DFT results

Formula; Symmetry; System; Method; Remark; Result
4H-SiC; P6₃mc; complex of an oxygen interstitial defect and interstitial carbon, 4H polytype, charge -2, C1 symmetry, local vibrational mode: the 3rd highest of 4 found about its light atoms, mainly a stretch of C-O; r2SCAN; may lie within the host's longitudinal optical band; "harmonic frequency 1006 cm⁻¹; ω_harm (¹²C → ¹³C at the defect's C) 996 cm⁻¹; harmonic wavenumber after ¹⁶O → ¹⁸O isotopic substitution of the defect's oxygen 987 cm⁻¹"
2H-MoS₂; P6₃/mmc; complex of oxygen incorporated on the sulfur sublattice and fluorine incorporated on the sulfur sublattice, 2H polytype, at the measured lattice, charge 0, Cs symmetry, local vibrational mode: the 2nd highest of 4; RPBE; -; harmonic frequency 493 cm⁻¹
OH-terminated α-cristobalite SiO₂(101) with 4.9 single Si-OH groups per nm²; -; "band of the bend of CH bonded to two C and Hf (the 4th highest in wavenumber of 4 such; 4 modes per cell) at the reacting site after the step O-H* + Hf(MeCp)2Me(OMe) → O-Hf(MeCp)2Me* + MeOH, cell covering 1.6 square nanometres"; r2SCAN+rVV10; "such values missed their lab check in r2SCAN+rVV10; the product may have lower forms"; "harmonic vibrational frequency (intensity-weighted average) 811 cm⁻¹; harmonic freq. (deuterated, H → D) 628 cm⁻¹"
Ru(0001) with a (2×2) O adlayer at quarter-monolayer coverage in hcp hollows; -; "band of the umbrella of CH3 bonded to Pt (the lower in wavenumber of 2 such; 2 modes per cell) at the reacting site after the step Pt(MeCp)Me3 → C9H15Pt* + H* (Pt(MeCp)Me3 dissociates at a C-H bond of the ring's methyl), cell covering 1.0 square nanometres"; r2SCAN+rVV10; "such values missed their lab check in r2SCAN+rVV10; the product may have lower forms"; "harmonic vibrational frequency (intensity-weighted average) 1234 cm⁻¹; harmonic freq. (deuterated, H → D) 945 cm⁻¹"
adsorbate-free Cu₂O(111); -; band of the antisymmetric Cu-O stretch of O bonded to three Cu and Hf (one mode per cell) at the reacting site after the step HfCl4 → HfCl3* + Cl*, cell covering 1.2 square nanometres; PBEsol; "such values missed their lab check in r2SCAN+rVV10; another termination may be more stable; the product may have lower forms"; harmonic vibrational frequency 508 cm⁻¹
bare Ir(111); -; "band of the skeletal bend at CH bonded to two C and Pt (mixed with the skeletal bend at C bonded to three C; the higher in wavenumber of 2 such; one mode per cell) at the reacting site after the step Pt(MeCp)Me3 → Pt(MeCp)Me2* + Me*, 1.0 nm² cell"; rev-vdW-DF2; "such values missed their lab check in r2SCAN+rVV10; other bonds also changed, which the equation doesn't show; the product may have lower forms"; harmonic vibrational frequency 564 cm⁻¹
a-InGaZnO₄ (6.9 OH/nm²); -; gain peak (mostly the antisymmetric C-H stretch of CH3 bonded to Si) in the infrared difference spectrum (after less before, reacting groups only, field normal to the surface, 20 cm-1 line width) of the step O-H* + SiMe3(NMe2) → O-SiMe3* + HNMe2, cell covering 1.2 square nanometres; r2SCAN+rVV10; "such values missed their lab check in r2SCAN+rVV10; one small patch, and a learned potential made the glass; the product may have lower forms"; harmonic vibrational frequency 3092 cm⁻¹
monoclinic ZrO₂; P2₁/c; complex of silicon incorporated on the zirconium sublattice and silicon incorporated on the zirconium sublattice, charge +1, C1 symmetry, local vibrational mode: the 3rd highest of 3, mainly a stretch of O-Si; HSE06 at r2SCAN's lattice; its lab check passed, but had no case like this; harmonic wavenumber for a supercell of 72 lattice sites with single-k-point sampling 892 cm⁻¹